Calculated properties

formula; symmetry; method; remark; formation energy from the elements [eV atom⁻¹]
intermetallic CaMg4Sc; P-6m2; DFT-PBEsol; doubtful: it includes the strain energy of another functional's geometry; 0.0